DFT results

Within RPBE//r²SCAN+rVV10, the removal of one surface atom as TiCl3(g) on TiN(111), with a full layer of O in the places of the next N, after adsorbing 6.5 Cl per nm² (periodic surface cell, 0.93 nm² in area) (remark: not checked against measurements; a rebuilt layer, which a real surface needn't reach; an upper bound) is found to have an energy required for removal at the least strongly held site found, any ligands being taken from the surface of 0.76 eV.
The removal of one surface atom as H2O(g) on previously adsorbate-free (100) face of MgO loaded with 2.8 HF per square nanometer (periodic surface cell, 1.41 nm² in area) was studied in r²SCAN+rVV10 (remark: not checked against measurements; a rebuilt layer, which a real surface needn't reach; an upper bound), where its energy required for removal at the least strongly held site found, any ligands being taken from the surface equals 2.15 eV.